DFT results

HSE06 ΔSCF on r2SCAN+rVV10 geometries gives a C atom (in C12H29HfN3; bonded to 3 H and C; one of 6 alike) of the adsorbed product of the step O-Hf(NEt2)3* + H → O-Hf(NEt2)2(NEtCHMe)* + H2 (earlier: Hf(NEt2)4 binds at O-H and loses NEt2 as HNEt2) on (101) surface of α-cristobalite SiO2 with a single-silanol density of 4.9 nm⁻² (adsorption density 0.61 nm⁻²) (remark: its lab check passed, but had no case like this; the product may have lower forms) a core-level C 1s binding energy (from the vacuum level of the adsorbate-free surface, calibrated to one measured line) of 289.93 eV.

PBEsol ΔSCF on r2SCAN+rVV10 geometries gives a C atom (in CH3Ga; bonded to 3 H and Ga) of the adsorbed product of the step O-H* + O-GaMe2* → (O)2GaMe* + CH4 (earlier: GaMe3 binds at O-H and loses Me as CH4) on OH-terminated amorphous InGaZnO4 (6.9 OH nm⁻²) (adsorption density 0.86 nm⁻²) (remark: its lab check passed, but had no case like this; one small patch, and a learned potential made the glass; the surface is metastable, as it has a lower form; the product may have lower forms) a core-level C 1s binding energy (from the vacuum level of the adsorbate-free surface, calibrated to one measured line) of 289.19 eV.

PBEsol ΔSCF on r2SCAN+rVV10 geometries predicts that a C atom (in C2H6HfO2; bonded to 3 H and O; C-O 1.40 Å) of the adsorbed product of the step O-H* + O-Hf(OMe)3* → (O)2Hf(OMe)2* + MeOH (earlier: Hf(OMe)4 monomer binds at O-H and loses OMe as MeOH) on hydroxylated monoclinic HfO2 (-111) facet with 2.3 terminal OH and 2.3 μ-OH groups per nm² (adsorption density 0.76 nm⁻²) (remark: its lab check passed, but had no case like this; the product may have lower forms) has a core-level C 1s binding energy (from the vacuum level of the adsorbate-free surface, calibrated to one measured line) of 291.74 eV.

PBEsol ΔSCF on r2SCAN+rVV10 geometries gives a C atom (bonded to 3 H and C; one of 3 alike) of intact adsorbed GaEt3 on hydroxylated α-Al2O3(0001) surface with 15.3 bridging OH groups per nm² (adsorption density 0.73 nm⁻²) (remark: its lab check passed, but had no case like this) a core-level C 1s binding energy (from the vacuum level of the adsorbate-free surface, calibrated to one measured line) of 288.86 eV.

RPBE ΔSCF on r2SCAN+rVV10 geometries gives a C atom (bonded to 2 H, O and C) of intact adsorbed BuOH on Ru(0001) with a quarter monolayer of atomic oxygen adsorbed at hcp hollows in a (2×2) arrangement (adsorption density 0.99 nm⁻²) (remark: its lab check passed, but had no case like this) a core-level C 1s binding energy (from the Fermi level, calibrated to one measured line) of 286.16 eV.

HSE06 ΔSCF on r2SCAN+rVV10 geometries gives a C atom (bonded to 2 H, C and S) of intact adsorbed EtSH on bare Ge(100) in the p(2×2) buckled-dimer reconstruction (adsorption density 0.78 nm⁻²) (remark: its lab check passed, but had no case like this; less sure, as electrons probably drifted into a level that the hole pulls down) a core-level C 1s binding energy (from the vacuum level of the adsorbate-free surface, calibrated to one measured line) of 290.58 eV.

PBEsol ΔSCF on r2SCAN+rVV10 geometries predicts that a C atom (bonded to 3 H and C) of intact adsorbed BuSH on pristine Rh(111) (adsorption density 1.01 nm⁻²) (remark: its lab check passed, but had no case like this; at best metastable, as a reacted form is lower) has a core-level C 1s binding energy (from the Fermi level, calibrated to one measured line) of 284.25 eV.

PBEsol ΔSCF on r2SCAN+rVV10 geometries predicts that a C atom (bonded to 2 H, N and C; one of 4 alike) of intact adsorbed Hf(NEtMe)4 on clean Si-Co-Si trilayer-terminated CoSi2(111) (adsorption density 0.91 nm⁻²) (remark: its lab check passed, but had no case like this; the hole is probably overscreened in this small cell; a charge-transfer final state, so the main line may lie higher) has a core-level C 1s binding energy (from the Fermi level, calibrated to one measured line) of 286.32 eV.

PBEsol ΔSCF on r2SCAN+rVV10 geometries gives a C atom (bonded to H, 2 C and Mo; one of 12 alike) of gaseous bis(benzene)molybdenum (Mo(C6H6)2) (isolated molecule) (remark: its lab check passed, but lacked some of these elements) a core-level C 1s binding energy (from the vacuum level, calibrated to one measured line) of 290.08 eV and a core-level C 1s binding-energy shift (relative to C bonded to 4 H in gaseous CH4) of -0.76 eV.

HSE06 ΔSCF on r2SCAN+rVV10 geometries gives a C atom (in C3H8N; bonded to 3 H and N) of the adsorbed product of the step Si-H* + Hf(NEtMe)4 → Si-NEtMe* + HfH(NEtMe)3 on H-covered Si(100)-p(2×1) with all dimers doubly occupied (one H per dimer Si) (adsorption density 0.85 nm⁻²) (remark: the product may have lower forms) a core-level C 1s binding energy (from the vacuum level of the adsorbate-free surface, calibrated to one measured line) of 290.20 eV.

r2SCAN ΔSCF on r2SCAN+rVV10 geometries gives a C atom (in C8H10O2Ru; bonded to 3 H and C; one of 2 alike) of the adsorbed product of the step Ru(dmbd)(CO)3 → Ru(dmbd)(CO)2* + CO (dmbd = 2,3-dimethylbutadiene) on (0001) surface of β-Si3N4 with NH2 and NH coverages of 6.0 and 6.0 nm⁻² (adsorption density 0.67 nm⁻²) (remark: its lab check passed, but had no case like this; the product may have lower forms) a core-level C 1s binding energy (from the vacuum level of the adsorbate-free surface, calibrated to one measured line) of 289.27 eV.

RPBE ΔSCF on r2SCAN+rVV10 geometries predicts that a C atom (bonded to 3 H and N; one of 2 alike) of gaseous N,N-dimethylpropylamine (NMe2Pr) (in the isolated-molecule limit) has a core-level C 1s binding energy (from the vacuum level, calibrated to one measured line) of 291.07 eV and a core-level C 1s binding-energy shift (relative to C bonded to 4 H in gaseous CH4) of 0.23 eV.

HSE06 ΔSCF on r2SCAN+rVV10 geometries gives a C atom (in C2H5S; bonded to 2 H, C and S) of reacted EtSH (split into C2H5S (on Zr) and H (on O)) on hydroxylated m-ZrO2(-111) slab with 4.5 bridge-bonded OH per nm² of surface (adsorption density 0.75 nm⁻²) (remark: its lab check passed, but had no case like this; other products may be lower) a core-level C 1s binding energy (from the vacuum level of the adsorbate-free surface, calibrated to one measured line) of 289.64 eV.

r2SCAN ΔSCF on r2SCAN+rVV10 geometries predicts that a C atom (bonded to 2 H and C, and to 3 Mo of the surface) of intact adsorbed C2H4 on half-monolayer (2×1) phase of O in triply coordinated sites on Mo(110) (adsorption density 0.89 nm⁻²) (remark: a bond of the surface opens) has a core-level C 1s binding energy (from the Fermi level, calibrated to one measured line) of 283.97 eV.

r2SCAN ΔSCF on r2SCAN+rVV10 geometries gives a C atom (bonded to 3 H and C; C-C 1.52 Å; one of 8 alike) of gaseous bis(N,N'-diisopropylacetamidinato)magnesium (Mg(iPr-amd)2) (isolated molecule) (remark: its lab check passed, but lacked some of these elements) a core-level C 1s binding energy (from the vacuum level, calibrated to one measured line) of 289.97 eV, a core-level C 1s binding-energy shift (relative to C bonded to 4 H in gaseous CH4) of -0.87 eV, an initial-state part of the C 1s shift (relative to C bonded to 4 H in gaseous CH4) of 0.00 eV and a final-state (screening) part of the C 1s shift (relative to C bonded to 4 H in gaseous CH4) of -0.87 eV.

r2SCAN ΔSCF on r2SCAN+rVV10 geometries gives a C atom (bonded to O and 2 C) of intact adsorbed acetone on bare Cu(111) (coverage 1.14 per nm²) a core-level C 1s binding energy (from the Fermi level, calibrated to one measured line) of 286.06 eV.

r2SCAN ΔSCF on r2SCAN+rVV10 geometries predicts that a C atom (bonded to N and 3 C) of gaseous (tert-butylimido)tris(ethylmethylamido)tantalum (Ta(NtBu)(NEtMe)3) (isolated molecule) (remark: its lab check passed, but lacked some of these elements) has a core-level C 1s binding energy (from the vacuum level, calibrated to one measured line) of 290.77 eV, a core-level C 1s binding-energy shift (relative to C bonded to 4 H in gaseous CH4) of -0.07 eV, an initial-state part of the C 1s shift (relative to C bonded to 4 H in gaseous CH4) of 1.43 eV and a final-state (screening) part of the C 1s shift (relative to C bonded to 4 H in gaseous CH4) of -1.50 eV.

RPBE ΔSCF on r2SCAN+rVV10 geometries gives a C atom (in C5O5W; bonded to O and W; one of 3 alike) of reacted W(CO)6 (split into C5O5W (on W) and CO (on W)) on pristine W(110) (adsorption density 0.88 nm⁻²) (remark: its lab check passed, but had no case like this; other products may be lower) a core-level C 1s binding energy (from the Fermi level, calibrated to one measured line) of 285.77 eV.

r2SCAN ΔSCF on r2SCAN+rVV10 geometries gives a C atom (bonded to 2 H, N and C; one of 4 alike) of gaseous tetrakis(ethylmethylamido)tin (Sn(NEtMe)4) (in the isolated-molecule limit) a core-level C 1s binding energy (from the vacuum level, calibrated to one measured line) of 290.79 eV, a core-level C 1s binding-energy shift (relative to C bonded to 4 H in gaseous CH4) of -0.05 eV, an initial-state part of the C 1s shift (relative to C bonded to 4 H in gaseous CH4) of 1.09 eV and a final-state (screening) part of the C 1s shift (relative to C bonded to 4 H in gaseous CH4) of -1.14 eV.

RPBE ΔSCF on r2SCAN+rVV10 geometries predicts that a C atom (in C9H17N2Zr; bonded to 3 H and N; one of 4 alike) of reacted ZrCp(NMe2)3 (split into C9H17N2Zr (on Ir) and C2H6N (on Ir)) on pristine Ir(111) (adsorption density 0.98 nm⁻²) (remark: its lab check passed, but had no case like this; other products may be lower) has a core-level C 1s binding energy (from the Fermi level, calibrated to one measured line) of 285.17 eV.

RPBE ΔSCF on r2SCAN+rVV10 geometries predicts that a C atom (bonded to 3 C and Hf; one of 2 alike) of gaseous methoxo(methyl)bis(methylcyclopentadienyl)hafnium (Hf(MeCp)2Me(OMe)) (in the isolated-molecule limit) (remark: its lab check passed, but lacked some of these elements) has a core-level C 1s binding energy (from the vacuum level, calibrated to one measured line) of 289.88 eV and a core-level C 1s binding-energy shift (relative to C bonded to 4 H in gaseous CH4) of -0.96 eV.

HSE06 ΔSCF on r2SCAN+rVV10 geometries gives a C atom (in CF; bonded to F, and to N and Al of the surface) of reacted CF2 (split into CF (on Al and N) and F (on Al)) on AlN(10-10) (clean surface) (adsorption density 1.08 nm⁻²) (remark: its lab check passed, but had no case like this; other products may be lower; less sure, as electrons probably drifted into a level that the hole pulls down) a core-level C 1s binding energy (from the vacuum level of the adsorbate-free surface, calibrated to one measured line) of 292.18 eV.

RPBE ΔSCF on r2SCAN+rVV10 geometries predicts that a C atom (bonded to 3 H and Al; one of 3 alike) of intact adsorbed AlMe3 on TiN(111) covered by 2/3 ML O + 1/3 ML OH, both on the N sites that continue the bulk lattice (adsorption density 1.08 nm⁻²) (remark: its lab check passed, but had no case like this; an idealized termination; the hole is probably overscreened in this small cell) has a core-level C 1s binding energy (from the Fermi level, calibrated to one measured line) of 283.67 eV.

PBEsol ΔSCF on r2SCAN+rVV10 geometries predicts that a C atom (bonded to O and Cr; one of 4 alike) of intact adsorbed Cr(CO)6 on bare NiAl(110) (coverage 1.08 per nm²) (remark: its lab check passed, but had no case like this; at best metastable, as a reacted form is lower) has a core-level C 1s binding energy (from the Fermi level, calibrated to one measured line) of 286.33 eV.